Simulation summary

Within HSE, an Au_{Sc} center in ordered Sc0.125Al0.875N [Cm, no. 8] (chemically ordered alloy) is found to have a nearest-neighbor Au-N distance (charge state +2) of 2.03 Å, a displacement of Au from the lattice site in charge state +2 of 0.05 Å, a nearest-neighbor Au-N distance (charge state +1) of 2.09 Å, a displacement of Au from the lattice site in charge state +1 of 0.06 Å, a nearest-neighbor Au-N distance (charge state 0) of 2.09 Å and a displacement of Au from the lattice site in charge state 0 of 0.14 Å.